[r2SCAN+rVV10] CsCeCoS3 (Cmcm, #63): Fermi-level DOS projected onto Ce 5d orbitals (per eV per Ce atom) = 0.040, Fermi-level DOS projected onto Ce 4f orbitals (per eV per Ce atom) = 1.79, Fermi-level DOS projected onto Co 3d orbitals (per eV per Co atom) = 0.25, Fermi-level DOS projected onto S 3p orbitals (per eV per S atom) = 0.019
[r2SCAN+U] CuV2(PO4)3 (C2, #5): Fermi-level DOS projected onto Cu 3d orbitals (per eV per Cu atom) = 1.90, Fermi-level DOS projected onto V 3d orbitals (per eV per V atom) = 0.66, Fermi-level DOS projected onto P 3p orbitals (per eV per P atom) = 0.015, Fermi-level DOS projected onto O 2p orbitals (per eV per O atom) = 0.058
[r2SCAN meta-GGA] Zr5Sn3Te (P6_3/mcm, #193): Fermi-level DOS projected onto Zr 4d orbitals (per eV per Zr atom) = 0.49, Fermi-level DOS projected onto Sn 5s orbitals (per eV per Sn atom) = 0.003, Fermi-level DOS projected onto Sn 5p orbitals (per eV per Sn atom) = 0.048, Fermi-level DOS projected onto Te 5s orbitals (per eV per Te atom) = 0.003, Fermi-level DOS projected onto Te 5p orbitals (per eV per Te atom) = 0.088
[r2SCAN meta-GGA] RhPt (R-3m, #166): Fermi-level DOS projected onto Rh 4d orbitals (per eV per Rh atom) = 1.75, Fermi-level DOS projected onto Pt 5d orbitals (per eV per Pt atom) = 1.42
[r2SCAN+rVV10] ScTe3 (P2_1/m, #11): Fermi-level DOS projected onto Sc 3d orbitals (per eV per Sc atom) = 0.26, Fermi-level DOS projected onto Te 5s orbitals (per eV per Te atom) = 0.004, Fermi-level DOS projected onto Te 5p orbitals (per eV per Te atom) = 0.29
[r2SCAN meta-GGA] WNi4Ru (F-43m, #216): Fermi-level DOS projected onto W 5d orbitals (per eV per W atom) = 0.50, Fermi-level DOS projected onto Ni 3d orbitals (per eV per Ni atom) = 0.38, Fermi-level DOS projected onto Ru 4d orbitals (per eV per Ru atom) = 0.56
[r2SCAN meta-GGA] SrPdAu4 (F-43m, #216): Fermi-level DOS projected onto Sr 4d orbitals (per eV per Sr atom) = 0.20, Fermi-level DOS projected onto Pd 4d orbitals (per eV per Pd atom) = 0.15, Fermi-level DOS projected onto Au 5d orbitals (per eV per Au atom) = 0.051
[r2SCAN+rVV10] Sn6As2Te3S (C2/m, #12): Fermi-level DOS projected onto Sn 5s orbitals (per eV per Sn atom) = 0.18, Fermi-level DOS projected onto Sn 5p orbitals (per eV per Sn atom) = 0.19, Fermi-level DOS projected onto As 4s orbitals (per eV per As atom) = 0.028, Fermi-level DOS projected onto As 4p orbitals (per eV per As atom) = 0.55, Fermi-level DOS projected onto Te 5s orbitals (per eV per Te atom) = 0.020, Fermi-level DOS projected onto Te 5p orbitals (per eV per Te atom) = 0.40
[r2SCAN meta-GGA] Sc2GeN (R-3m, #166): Fermi-level DOS projected onto Sc 3d orbitals (per eV per Sc atom) = 0.40, Fermi-level DOS projected onto Ge 4s orbitals (per eV per Ge atom) = 0.010, Fermi-level DOS projected onto Ge 4p orbitals (per eV per Ge atom) = 0.18, Fermi-level DOS projected onto N 2p orbitals (per eV per N atom) = 0.018
[r2SCAN meta-GGA] Ti6RhP2 (P-62m): Fermi-level DOS projected onto Ti 3d orbitals (per eV per Ti atom) = 1.15, Fermi-level DOS projected onto Rh 4d orbitals (per eV per Rh atom) = 0.26, Fermi-level DOS projected onto P 3p orbitals (per eV per P atom) = 0.069
[r2SCAN meta-GGA] AgAu2Bi (P4/mmm, #123): Fermi-level DOS projected onto Ag 4d orbitals (per eV per Ag atom) = 0.061, Fermi-level DOS projected onto Au 5d orbitals (per eV per Au atom) = 0.096, Fermi-level DOS projected onto Bi 6s orbitals (per eV per Bi atom) = 0.022, Fermi-level DOS projected onto Bi 6p orbitals (per eV per Bi atom) = 0.71
[r2SCAN meta-GGA] Ni5Ge3 (Cmmm, #65): Fermi-level DOS projected onto Ni 3d orbitals (per eV per Ni atom) = 0.50, Fermi-level DOS projected onto Ge 4s orbitals (per eV per Ge atom) = 0.060, Fermi-level DOS projected onto Ge 4p orbitals (per eV per Ge atom) = 0.24